Simulation summary

compound	symmetry	system	functional	remark	result
HfY2C3	C2/m, #12	-	OFR2	-	calculated energy gap 0.00 eV
Ti2WNbO8	Cmm2, #35	neutral titanium vacancy defect (VTi) (site 2 of 2), 24-atom host supercell, chemical potentials taken from the elemental phases	HSE	doubtful: it includes the strain energy of another functional's geometry	E_f 3.73 eV
Hg3Zn2Te5	C2	(100) surface, 5.0 Å film	GGA-PBEsol	-	conduction band minimum below the vacuum level 3.33 eV
Sn3In3Ni5Rh	Pmm2, #25	antimony incorporated on the tin sublattice (SbSn) (next to 3 In, 4 Ni and 2 Rh), 1-in-6 replacement	r²SCAN	-	a-axis lattice constant 4.379 angstrom; length of lattice vector b 5.232 angstrom; unit-cell edge length c 9.141 angstrom; mean dopant-site bond length (CN = 9) 2.811 angstrom; relative change in volume per atom 0.134 %
VMo3Te8	P-6m2, #187	selenium incorporated on the tellurium sublattice (Se_{Te}) (site 3 of 4), 1-in-24 replacement	r2SCAN+rVV10	-	substitution energy E_sub -0.56 eV
ordered BaGa0.5Al0.5	R3m, #160	-	HSE	-	D(E) averaged from about 0.4 eV below to about 0.4 eV above EF 0.621 states/eV per atom
Sb2AsSe2	C2/m	Sn substituting for Sb (3-fold site), 1 in 12	MACE-MPA-0 (machine-learned potential)	doubtful: it includes the strain energy of another functional's geometry	substitution energy E_sub -0.06 eV
Pd6NiAg	P4/mmm	neutral Pd vacancy (next to 4 Ni and 8 Pd), 32-atom cell, from the pure elements	PET-OMat-S (machine-learned potential)	-	E_f 1.12 eV
rhombohedral Al4C3	R-3m, #166	manganese incorporated on the aluminum sublattice (MnAl) (site 2 of 2), 1-in-16 replacement	r²SCAN	-	a-axis lattice constant 3.346 angstrom; unit-cell edge length c 24.89 angstrom; mean dopant-site bond length (CN = 4) 2.159 angstrom; relative change in volume per atom 0.580 %
Al4NiSc	P2_1/m, #11	(110)-oriented surface, 11.4-Å-thick slab	GGA-PBEsol	-	D(E) averaged from about 0.2 eV below to about 0.2 eV above EF 0.462 states/eV per atom
Cs2MnCl4Br2	I4/mmm	-	WC	-	total magnetic moment per atom 0.33 μ_B/atom
NiMg2O4	Imma, #74	gold incorporated on the nickel sublattice (AuNi), 1-in-8 replacement	GGA-PBEsol	-	substitution energy E_sub 2.15 eV
Pb6MgS7	C2/m, #12	(100)-oriented surface, 12.9-Å-thick slab	MACE-MPA-0 (machine-learned potential)	-	surface energy 0.16 J/m^2
Ag2HgI4	I-4	neutral Ag vacancy (site 2 of 2), 35-atom cell, from the pure elements	MACE-MPA-0+D3(BJ) (machine-learned potential)	-	E_f 0.26 eV
PdNb3	Cmmm, #65	(010)-oriented surface, 8.7-Å-thick slab	TASK	-	D(E) averaged from about 0.2 eV below to about 0.2 eV above EF 0.910 states/eV per atom
Al4GaInP6	P3m1, #156	neutral phosphorus vacancy defect (VP) (site 6 of 6), 36-atom host supercell	GGA-PBEsol	doubtful: the moment doesn't fit the electron count, so bands are partly filled on this k-mesh	total spin moment per cell 0.875 μB; maximum atom-resolved spin moment 0.073 μB